{"formula": "Ta2N", "sg": "P-31m", "case": "interstitial Au", "xc": "RPBE on r2SCAN geometries", "remark": "not checked against measurements", "impurity formation energy of Au with μ_Au = E_bulk(Au) [eV]": 7.11}
{"formula": "cubic ZrN", "sg": "Fm-3m, No. 225", "case": "substitutional zinc on the nitrogen site", "xc": "optB86b-vdW on r2SCAN geometries", "remark": "not checked against measurements", "defect formation energy of dissolved Zn, chemical potentials set by bulk Zn and N2 [eV]": 6.62}
{"formula": "cubic WN", "sg": "Pm-3m, No. 221", "case": "substitutional cobalt on the nitrogen site", "xc": "r2SCAN meta-GGA", "remark": "not checked against measurements", "defect formation energy of dissolved Co, chemical potentials set by bulk Co and N2 [eV]": 2.66}
{"formula": "cubic Ag", "sg": "Fm-3m, No. 225", "case": "oxygen interstitial, most favorable site, O 6-fold coordinated to Ag, μ_O referenced to H2O consumed and H2 formed", "xc": "PBEsol on rescaled r2SCAN geometries", "remark": "the same calculation in r2SCAN missed its lab check on heats of solution", "E_sol (no ZPE) [eV]": 2.91, "impurity solution energy after r2SCAN zero-point correction [eV]": 2.67}
{"formula": "an extra Al atom in amorphous SiOCN with 11% H", "case": "charge +2, Fermi level at mid-gap, mean over cells' lowest sites", "xc": "HSE06 on r2SCAN geometries", "remark": "not checked against measurements; the glass is a bond-switching model; charge or spin leaves the guest in some cells", "solution energy with a gas-phase Al atom as reference [eV]": -0.78}
{"formula": "tetragonal W2N", "sg": "I4_1/amd, No. 141", "case": "substitutional aluminum on the tungsten site", "xc": "RPBE on r2SCAN geometries", "remark": "not checked against measurements; the host's order may not be its lowest", "E_sol(Al), μ_Al = E_bulk(Al), μ_W = E_bulk(W) [eV]": -0.62}
{"formula": "Si28B6P4O75 model of BPSG with three B and two P for every 14 Si", "case": "one Cl2 molecule, most stable location in one simulation box, center-to-nearest-atom distance in undisturbed glass: 2.87 Å, shortest contact: Cl···O 2.40 Å", "xc": "rev-vdW-DF2 on r2SCAN+rVV10 geometries", "remark": "not checked against measurements; the glass is a bond-switching model", "solution energy E_sol (gas-phase reference, negative = bound) [eV]": -0.25}
{"formula": "amorphous Si36O75H6 cell representing SiO2 with one OH per six silicon atoms", "case": "one triplet O2 molecule, most stable location in one simulation box, center-to-nearest-atom distance in undisturbed glass: 2.93 Å, shortest contact: O···H 2.77 Å", "xc": "PBE0-D3(BJ) on r2SCAN+rVV10 geometries", "remark": "not checked against measurements; the glass is a bond-switching model; the search can miss sites where the gas takes an electron or reacts", "solution energy E_sol (gas-phase reference, negative = bound) [eV]": -0.14}
{"formula": "added Cu atom in a-GeSe2", "case": "-1 charge state, Fermi level at the middle of the gap, averaged over supercells using the most stable site in each", "xc": "r2SCAN+rVV10 on r2SCAN geometries", "remark": "not checked against measurements; a learned potential made the glass; the guest binds to a flaw of the glass in some cells", "solution energy with bulk copper as the reference state [eV]": 0.01, "solution energy with a gas-phase Cu atom as reference [eV]": -4.12}
{"formula": "CuAl2", "sg": "I4/mcm", "case": "Cl trapped at a vacancy of Al, Cl next to 4 Al and 2 Cu, including the vacancy's formation, Cl taken from HCl with release of H2, removed Al referred to the pure element", "xc": "r2SCAN meta-GGA", "remark": "not checked against measurements", "E_sol (no ZPE) [eV]": 1.98, "heat of solution with zero-point correction [eV]": 1.97}
{"formula": "organosilicate glass (SiCOH) with CH3/Si = 1 (Si22C22O33H66 model)", "case": "one H2 molecule, lowest-energy site in one cell, centered 2.7 Å from the nearest atom of the pristine glass, shortest H–H contact 2.54 Å", "xc": "r2SCAN+rVV10", "remark": "not checked against measurements; the glass is a bond-switching model", "solution energy E_sol (gas-phase reference, negative = bound) [eV]": -0.09, "solution-energy zero-point correction ΔE_ZPE [eV]": 0.05}
{"formula": "organosilicate glass (SiCOH) with CH2 as a quarter of its bridges (modelled as Si32C16O48H32)", "case": "one CH4 molecule, at one cell's lowest site, centred 2.9 Å from the nearest atom of the undisturbed glass, closest contact H to H 2.57 Å", "xc": "r2SCAN on r2SCAN+rVV10 geometries", "remark": "not checked against measurements; the glass is a bond-switching model", "solution energy E_sol (gas-phase reference, negative = bound) [eV]": -0.11}
{"formula": "added Mg atom in a-LaAlO3", "case": "+2 charge state, Fermi level at the middle of the gap, averaged over supercells using the most stable site in each", "xc": "HSE06 on r2SCAN geometries", "remark": "not checked against measurements; a learned potential made the glass", "solution energy with a gas-phase Mg atom as reference [eV]": -4.47}
{"formula": "an extra Ru atom in amorphous Hf2Si2O5N2", "case": "charge +2, Fermi level at mid-gap, mean over cells' lowest sites", "xc": "DD-PBE0 on r2SCAN geometries", "remark": "not checked against measurements; a learned potential made the glass", "solution energy with a gas-phase Ru atom as reference [eV]": -3.02}
{"formula": "F-doped silicon oxide (SiOF) with 7 at.% F (amorphous Si36F8O68 model)", "case": "one H2O molecule, most stable location in one simulation box, center-to-nearest-atom distance in undisturbed glass: 2.63 Å, shortest contact: H···O 2.01 Å", "xc": "PBE0-D3(BJ) on r2SCAN+rVV10 geometries", "remark": "not checked against measurements; the glass is a bond-switching model", "solution energy E_sol (gas-phase reference, negative = bound) [eV]": -0.44}
{"formula": "cubic Al", "sg": "Fm-3m, No. 225", "case": "boron interstitial, most favorable site, B 6-fold coordinated to Al, μ_B referenced to B2H6 consumed and H2 formed", "xc": "PBEsol on rescaled r2SCAN geometries", "remark": "the same calculation in r2SCAN missed its lab check on heats of solution", "E_sol (no ZPE) [eV]": 1.56, "impurity solution energy after r2SCAN zero-point correction [eV]": 1.24}
{"formula": "amorphous silicon nitride with 20 at.% incorporated H (SiN:H, simulated as Si44N62H26)", "case": "one CO2 molecule, most stable location in one simulation box, center-to-nearest-atom distance in undisturbed glass: 2.26 Å, shortest contact: O···H 2.23 Å", "xc": "r2SCAN on r2SCAN+rVV10 geometries", "remark": "not checked against measurements; the glass is a bond-switching model; for the intact gas, which may also react with the glass", "solution energy E_sol (gas-phase reference, negative = bound) [eV]": -0.33}
{"formula": "extra Ca atom in OSG (SiCOH) in which one quarter of the bridges are CH2", "case": "+1 charge state, Fermi level at the middle of the gap, averaged over supercells using the most stable site in each", "xc": "r2SCAN meta-GGA", "remark": "not checked against measurements; the glass is a bond-switching model", "solution energy with bulk calcium as the reference state [eV]": 0.05, "solution energy with a gas-phase Ca atom as reference [eV]": -2.06}
{"formula": "MgSiO3 glass", "case": "one H2 molecule, most stable location in one simulation box, center-to-nearest-atom distance in undisturbed glass: 2.36 Å, shortest contact: H···O 2.32 Å", "xc": "PBE0-D3(BJ) on r2SCAN+rVV10 geometries", "remark": "not checked against measurements; a learned potential made the glass", "solution energy E_sol (gas-phase reference, negative = bound) [eV]": -0.01}
{"formula": "amorphous SiCN:H with a hydrogen content of 39 at.% (simulation cell Si36N22C28H54)", "case": "one Ne atom, most stable location in one simulation box, center-to-nearest-atom distance in undisturbed glass: 2.54 Å, shortest contact: Ne···H 2.55 Å", "xc": "r2SCAN on r2SCAN+rVV10 geometries", "remark": "not checked against measurements; the glass is a bond-switching model", "solution energy E_sol (gas-phase reference, negative = bound) [eV]": -0.06}
{"formula": "cubic Pt", "sg": "Fm-3m, No. 225", "case": "fluorine interstitial, most favorable site, F 4-fold coordinated to Pt, μ_F referenced to HF consumed and H2 formed", "xc": "r2SCAN meta-GGA", "remark": "not checked against measurements; run without spin, though r2SCAN would give the crystal moments", "E_sol (no ZPE) [eV]": 5.12, "heat of solution with zero-point correction [eV]": 5.06}
{"formula": "interstitial Li atom in porous organosilicate glass (SiCOH) with two methyls per three Si atoms", "case": "+1 charge state, Fermi level at the middle of the gap, averaged over supercells using the most stable site in each", "xc": "DD-PBE0 on r2SCAN geometries", "remark": "not checked against measurements; the glass is a bond-switching model", "solution energy with a gas-phase Li atom as reference [eV]": -3.68}
{"formula": "one Ga interstitial in phosphorus-doped silica glass with one P per eight Si", "case": "+3 charge state, Fermi level at the middle of the gap, averaged over supercells using the most stable site in each", "xc": "PBEsol on r2SCAN geometries", "remark": "not checked against measurements; the glass is a bond-switching model", "solution energy with bulk gallium as the reference state [eV]": 5.07, "solution energy with a gas-phase Ga atom as reference [eV]": 2.00}
{"formula": "orthorhombic NiSi", "sg": "Pnma, No. 62", "case": "substitutional molybdenum on the nickel site", "xc": "RPBE on r2SCAN geometries", "remark": "not checked against measurements", "E_sol(Mo), μ_Mo = E_bulk(Mo), μ_Ni = E_bulk(Ni) [eV]": 1.30}